First-principles data

Q: What does HSE06 give for silicon on the hafnium site paired with an oxygen-site vacancy (SiHf–VO) in polar orthorhombic hafnium dioxide [Pca2_1, no. 29] (charge -3, spin 1/2, on the O site with 3 Hf at a mean 2.10 Å, about C1 symmetry, nucleus: O with 3 Hf at 2.06 to 2.11 Å, 2.93 Å from the atom with the most spin) (remark: the electron may be partly the host's own)?
A: The a_iso(¹⁷O) is -15.9 MHz, the ¹⁷O dipolar hyperfine coupling T (A∥ = a_iso + 2T) is -1.40 MHz, the atomic spin population (Voronoi partitioning) is 0.022 electrons, the atomic s spin population ρs (PAW sphere) is 0.002 electrons and the site-projected net spin of p character (PAW sphere) is 0.006 electrons.

Task: estimate the r²SCAN on HSE06 geometries result for gold on the aluminum site (AuAl) in sapphire (aluminium oxide) (charge 0, spin 1, about C3 symmetry, nucleus: O with 4 Al at 1.85 to 1.97 Å, 4.75 Å from the atom with the most spin, mean of 3 alike) (remark: in a test radical the isotropic part was over 25% off the all-electron value).
Answer: a_iso(¹⁷O) -2.18 MHz and ¹⁷O dipolar hyperfine coupling T (A∥ = a_iso + 2T) -0.99 MHz

Task: estimate the HSE06 result for magnesium on the hafnium site paired with tungsten on the hafnium site (MgHf–WHf) in HfZrO4 (hafnium zirconate) [Pc, no. 7] (polar orthorhombic phase, Hf and Zr in alternate (001) planes, charge +1, spin 1/2, about C1 symmetry, nucleus: O with 1 Mg at 2.10 Å, 1 Hf at 2.28 Å and 1 Zr at 2.28 Å, with the most spin).
Answer: a_iso(¹⁷O) -48.3 MHz, ¹⁷O dipolar hyperfine coupling T (A∥ = a_iso + 2T) -129 MHz, ¹⁷O quadrupole coupling constant -14.9 MHz, nuclear quadrupole coupling asymmetry η 0.03, atomic spin population (Voronoi partitioning) 0.877 electrons and atomic s spin population ρs (PAW sphere) 0.012 electrons

Task: estimate the r²SCAN on HSE06 geometries result for Y on Ti's site in rutile TiO2 [P42/mnm] (charge 0, spin 1/2, about C1 symmetry, nucleus: O with 3 Ti at 1.94 to 2.00 Å, 2.76 Å from the atom with the most spin) (remark: in a test radical the isotropic part was over 25% off the all-electron value).
Answer: a_iso(¹⁷O) -5.92 MHz and ¹⁷O dipolar hyperfine coupling T (A∥ = a_iso + 2T) -4.69 MHz